DFT results

r2SCAN+rVV10 gives tetragonal MnCd4In8Sn3As16 (space group I-4m2) a largest atomic moment of 3.70 μB, a magnetisation of 0.00 T, a size of the spin polarisation at Fermi level of 0.00 % and a lead of parallel spins over the best other order of -7 meV per magnetic atom.